DFT results

ωB97M-V//ωB97X-D3(BJ) run on gaseous GaHMe, name: hydrido(methyl)gallium finished: Ga 4p contribution to the orbital occupied by the extra electron at the optimized anion geometry = 46 %, Ga 4s contribution to the orbital occupied by the extra electron at the optimized anion geometry = 28 %, H 1s contribution to the orbital occupied by the extra electron at the optimized anion geometry = 11 %, C 2p contribution to the orbital occupied by the extra electron at the optimized anion geometry = 10 %, proportion of the added electron's orbital lying outside the occupied shells of the free atoms at the optimized anion geometry = 4 %, rms radius of the added electron's orbital at the anion equilibrium geometry = 2.1 Å
ωB97M-V//ωB97X-D3(BJ) run on gaseous GaHF2, name: difluorohydridogallium finished: Ga 4p contribution to the orbital occupied by the extra electron at the optimized anion geometry = 42 %, Ga 4s contribution to the orbital occupied by the extra electron at the optimized anion geometry = 28 %, H 1s contribution to the orbital occupied by the extra electron at the optimized anion geometry = 11 %, F 2p contribution to the orbital occupied by the extra electron at the optimized anion geometry = 11 %, proportion of the added electron's orbital lying outside the occupied shells of the free atoms at the optimized anion geometry = 8 %, rms radius of the added electron's orbital at the anion equilibrium geometry = 1.9 Å
ωB97M-V//ωB97X-D3(BJ) run on gaseous GaH(NH2), name: amidohydridogallium finished: Ga 4p contribution to the orbital occupied by the extra electron at the optimized anion geometry = 46 %, Ga 4s contribution to the orbital occupied by the extra electron at the optimized anion geometry = 30 %, H 1s contribution to the orbital occupied by the extra electron at the optimized anion geometry = 17 %, rms radius of the added electron's orbital at the anion equilibrium geometry = 2.0 Å
ωB97M-V//ωB97X-D3(BJ) run on gaseous GaH(PH3), name: hydrido(phosphine)gallium finished: Ga 4p contribution to the orbital occupied by the extra electron at the optimized anion geometry = 80 %, H 1s contribution to the orbital occupied by the extra electron at the optimized anion geometry = 9 %, P 3p contribution to the orbital occupied by the extra electron at the optimized anion geometry = 7 %, rms radius of the added electron's orbital at the anion equilibrium geometry = 2.5 Å
ωB97M-V//ωB97X-D3(BJ) run on gaseous GaMe2(OCH2CF3), name: dimethyl(2,2,2-trifluoroethoxo)gallium finished: Ga 4p contribution to the orbital occupied by the extra electron at the optimized anion geometry = 46 %, Ga 4s contribution to the orbital occupied by the extra electron at the optimized anion geometry = 20 %, C 2p contribution to the orbital occupied by the extra electron at the optimized anion geometry = 10 %, H 1s contribution to the orbital occupied by the extra electron at the optimized anion geometry = 6 %, O 2p contribution to the orbital occupied by the extra electron at the optimized anion geometry = 4 %, proportion of the added electron's orbital lying outside the occupied shells of the free atoms at the optimized anion geometry = 11 %
ωB97M-V//ωB97X-D3(BJ) run on gaseous GaHEt2, name: diethylhydridogallium (remark: the ion is at best metastable) finished: Ga 4p contribution to the orbital occupied by the extra electron at the optimized anion geometry = 65 %, Ga 4s contribution to the orbital occupied by the extra electron at the optimized anion geometry = 12 %, H 1s contribution to the orbital occupied by the extra electron at the optimized anion geometry = 8 %, C 2p contribution to the orbital occupied by the extra electron at the optimized anion geometry = 6 %, proportion of the added electron's orbital lying outside the occupied shells of the free atoms at the optimized anion geometry = 7 %, rms radius of the added electron's orbital at the anion equilibrium geometry = 2.2 Å
ωB97M-V//ωB97X-D3(BJ) run on gaseous GaH(OiPr), name: hydrido(isopropoxo)gallium finished: Ga 4p contribution to the orbital occupied by the extra electron at the optimized anion geometry = 44 %, Ga 4s contribution to the orbital occupied by the extra electron at the optimized anion geometry = 28 %, H 1s contribution to the orbital occupied by the extra electron at the optimized anion geometry = 21 %, rms radius of the added electron's orbital at the anion equilibrium geometry = 2.0 Å
ωB97M-V//ωB97X-D3(BJ) run on gaseous GaI, name: gallium monoiodide finished: Ga 4p contribution to the orbital occupied by the extra electron at the optimized anion geometry = 91 %, I 5p contribution to the orbital occupied by the extra electron at the optimized anion geometry = 6 %, rms radius of the added electron's orbital at the anion equilibrium geometry = 2.5 Å
ωB97M-V//ωB97X-D3(BJ) run on gaseous GaH2Ph, name: dihydrido(phenyl)gallium finished: Ga 4p contribution to the orbital occupied by the extra electron at the optimized anion geometry = 71 %, C 2p contribution to the orbital occupied by the extra electron at the optimized anion geometry = 11 %, Ga 4s contribution to the orbital occupied by the extra electron at the optimized anion geometry = 10 %, H 1s contribution to the orbital occupied by the extra electron at the optimized anion geometry = 5 %, rms radius of the added electron's orbital at the anion equilibrium geometry = 2.3 Å
ωB97M-V//ωB97X-D3(BJ) run on gaseous GaH2(OtBu), name: (tert-butoxo)dihydridogallium finished: Ga 4p contribution to the orbital occupied by the extra electron at the optimized anion geometry = 62 %, Ga 4s contribution to the orbital occupied by the extra electron at the optimized anion geometry = 15 %, H 1s contribution to the orbital occupied by the extra electron at the optimized anion geometry = 11 %, O 2p contribution to the orbital occupied by the extra electron at the optimized anion geometry = 7 %, proportion of the added electron's orbital lying outside the occupied shells of the free atoms at the optimized anion geometry = 4 %, rms radius of the added electron's orbital at the anion equilibrium geometry = 2.1 Å
ωB97M-V//ωB97X-D3(BJ) run on gaseous GaH(NMe2), name: (dimethylamido)hydridogallium finished: Ga 4p contribution to the orbital occupied by the extra electron at the optimized anion geometry = 48 %, Ga 4s contribution to the orbital occupied by the extra electron at the optimized anion geometry = 29 %, H 1s contribution to the orbital occupied by the extra electron at the optimized anion geometry = 16 %, rms radius of the added electron's orbital at the anion equilibrium geometry = 2.0 Å
ωB97M-V//ωB97X-D3(BJ) run on gaseous GaMe(dmae), name: (2-dimethylaminoethoxo)(methyl)gallium finished: Ga 4p contribution to the orbital occupied by the extra electron at the optimized anion geometry = 34 %, Ga 4s contribution to the orbital occupied by the extra electron at the optimized anion geometry = 31 %, C 2p contribution to the orbital occupied by the extra electron at the optimized anion geometry = 18 %, O 2p contribution to the orbital occupied by the extra electron at the optimized anion geometry = 5 %, C 2s contribution to the orbital occupied by the extra electron at the optimized anion geometry = 4 %, proportion of the added electron's orbital lying outside the occupied shells of the free atoms at the optimized anion geometry = 5 %